First-principles data

Crystal	Space group	Case	Theory	Remark	Result
Bi4GeTe7	P-3m1	electrons	HSE06 + spin-orbit coupling	-	peak τ-scaled power factor σS²/τ at 300 K 2.5 ×10¹⁰ W/(m K² s); peak τ-scaled power factor σS²/τ at 600 K 7.3 ×10¹⁰ W/(m K² s); peak τ-scaled power factor σS²/τ at 900 K 16 ×10¹⁰ W/(m K² s)
PdCaTeO6	P-31c, trigonal	holes	r2SCAN + spin-orbit coupling	The holes are so heavy that they may hop rather than move in bands, which the calculation assumes	peak τ-scaled power factor σS²/τ at 300 K 15 ×10¹⁰ W/(m K² s)
Pd3CaBa2O6	Fmmm, orthorhombic	electrons	HSE06 + spin-orbit coupling	-	peak τ-scaled power factor σS²/τ at 300 K 21 ×10¹⁰ W/(m K² s); peak τ-scaled power factor σS²/τ at 600 K 23 ×10¹⁰ W/(m K² s); peak τ-scaled power factor σS²/τ at 900 K 22 ×10¹⁰ W/(m K² s)
Zn2Ba2Sb2O	P6_3/mmc, hexagonal	holes	HSE06 + spin-orbit coupling	-	peak τ-scaled power factor σS²/τ at 300 K 2.7 ×10¹⁰ W/(m K² s); peak τ-scaled power factor σS²/τ at 600 K 8.5 ×10¹⁰ W/(m K² s); peak τ-scaled power factor σS²/τ at 900 K 16 ×10¹⁰ W/(m K² s)
ZrSe5	Cmcm, orthorhombic	electrons	HSE06 + spin-orbit coupling	-	peak τ-scaled power factor σS²/τ at 300 K 17 ×10¹⁰ W/(m K² s)
NaHgPO4	Cmcm	holes	HSE06 + spin-orbit coupling	-	peak τ-scaled power factor σS²/τ at 300 K 23 ×10¹⁰ W/(m K² s); peak τ-scaled power factor σS²/τ at 600 K 42 ×10¹⁰ W/(m K² s); peak τ-scaled power factor σS²/τ at 900 K 48 ×10¹⁰ W/(m K² s)
Bi4Ba8OF2	I4/mmm, tetragonal	electrons	HSE06 + spin-orbit coupling	-	peak τ-scaled power factor σS²/τ at 300 K 3.3 ×10¹⁰ W/(m K² s); peak τ-scaled power factor σS²/τ at 600 K 8.5 ×10¹⁰ W/(m K² s); peak τ-scaled power factor σS²/τ at 900 K 15 ×10¹⁰ W/(m K² s)
Ca3Si2O7	Ima2	holes	r2SCAN + spin-orbit coupling	The holes are so heavy that they may hop rather than move in bands, which the calculation assumes	peak τ-scaled power factor σS²/τ at 300 K 5.5 ×10¹⁰ W/(m K² s)